Calculated properties

We ran DFT-LDA on Li2AuSi (F-43m) and found that its N(E) within ~0.2 eV of E_F is 0.255 states/eV per atom and its average electron speed at the Fermi level is 9.685 10⁵ m/s.

When SnSi7 (P3m1, #156) is calculated with r2SCAN meta-GGA, the N(E) within ~0.2 eV of E_F is 0.064 states/eV per atom.

When CuAl2-type Ta2Ni (+2% biaxial strain in the (100) plane) is calculated with DFT-LDA, the N(E) within ~0.2 eV of E_F is 1.021 states/eV per atom.

When Ti2Cd (P6_3/mmc, #194) is calculated with optB86b-vdW+SOC, the N(E) within ~0.2 eV of E_F is 1.250 states/eV per atom, the max. atomic spin moment m_s is 0.810 μ_B and the highest atom-resolved orbital moment m_L in absolute value is 0.016 μ_B.

When W2MoSi (Ama2) is calculated with r2SCAN meta-GGA (remark: doubtful), the N(E) within ~0.2 eV of E_F is 0.426 states/eV per atom.

When AgFeSb (P4/nmm, #129) is calculated with r2SCAN-L, the N(E) within ~0.2 eV of E_F is 0.563 states/eV per atom, the spin polarization near the Fermi level is -37.80 % and the max. atomic spin moment m_s is 2.670 μ_B.

We ran r2SCAN+rVV10 on iron disilicide (FeSi2) (Fm-3m, #225) (+0.5% biaxial strain in the (111) plane) and found that its N(E) within ~0.2 eV of E_F is 0.842 states/eV per atom, its average electron speed at the Fermi level is 4.241 10⁵ m/s, its strain energy is 0.435 meV/atom and its half-trace of the in-plane stress tensor (compression negative) is 1.130 GPa.

When SrRh2B2N (I4/mmm, #139) (at 10 GPa) is calculated with optPBE-vdW, the N(E) within ~0.2 eV of E_F is 0.244 states/eV per atom.